1. amorphous SiO2 with 4.1 OH per nm², reaction O-H* + Ru(tmm)(CO)3 → O-Ru(CO)3(tmm·H)* (Ru(tmm)(CO)3 = tricarbonyl(trimethylenemethane)ruthenium) at a full inhibitor layer of butyl(dimethylamino)dimethylsilane (bound by SiMe2(nBu)(NMe2) + H* → SiC6H15* + C2H7N; 2.1 per nm²), 1.45 nm² cell: r²SCAN+rVV10 (remark: not checked against measurements; from a constrained structure, not a true saddle; one patch of a glass that a learned potential made; the slab has a lower form) transition-state energy relative to the separated reactants 1.11 eV, ΔE‡ (from the adsorbed state) 1.53 eV, transition-state destabilization by the inhibitor (positive if raised), inhibited minus uninhibited surface at their respective best sites 0.95 eV
2. CHNH2(ads) → NH2(ads) + CH(ads) on NiSi2(111) with Si termination: optB88-vdW//rev-vdW-DF2 (remark: not checked against measurements) reaction energy for separately adsorbed reactants and products -0.46 eV
3. CH3C(O)O* + O* → CH2C(O)O* + OH* step on the (10-15) surface of Ru: r²SCAN+rVV10//rev-vdW-DF2 (remark: not checked against measurements) reaction energy for separately adsorbed reactants and products 0.49 eV
4. clean monoclinic HfO2(-111) slab, F atom (bonded to S; one of 5 alike) of intact adsorbed SF6, areal coverage of 0.76 per square nanometer: r²SCAN+rVV10 d(F–S) 1.56 Å, perpendicular height above the outermost heavy atom of the adsorbate-free substrate 3.5 Å
5. the gas-phase ion-pair formation e⁻ + SnH2(iPr) → SnH2⁻ + iPr⁺ + e⁻: r²SCAN-D4//ωB97X-D3(BJ) (remark: not checked against measurements) thermodynamic energy threshold E_thr at 0 K 7.41 eV
6. diamond cubic Si (Fd-3m), Sb on Si's site next to Se on Si's site, net spin 0 μB at charge +1 and 1 μB at charge 0: DD-r²SCAN (remark: it has rearranged away from the named sites; such values missed their lab check) vertical PL energy, conduction band electron captured by the defect at q = +1 0.14 eV, vertical electron photoionization energy of the defect in charge state 0 0.24 eV, vertical PL energy, valence band hole captured by the defect at q = 0 0.91 eV, vertical absorption energy for exciting a valence band electron to the defect at charge +1 1.00 eV
7. a-InGaZnO4 at a low density of 4.75 g/cm³, O atom (of a hydroxyl; neighbours In at 2.23 Å (which has 5 O), In at 2.26 Å (5 O), Zn at 2.37 Å (4 O); H at 0.966 Å; 0.97 Å from the defect) at interstitial H (charge +1; as a hydroxyl; nearest metals In at 2.7 Å, In at 2.8 Å, Zn at 2.9 Å, In at 3.2 Å and In at 3.6 Å): LAK with a full core hole on r²SCAN geometries (remark: such values missed their lab check; a learned potential made the glass; includes a lasting rearrangement of the glass) O K-edge XAS onset shift vs. the same atom in the defect-free structure 1.92 eV, shift in the center of gravity of the O K-edge absorption relative to the same atom without the defect 0.77 eV
8. zinc-blende GeSi (F-43m), Cu on Ge's site: DD-RSH-CAM (remark: a further charge may be stable; this method missed its lab check) highest stable charge state 0.00 e, lowest stable net charge -2 e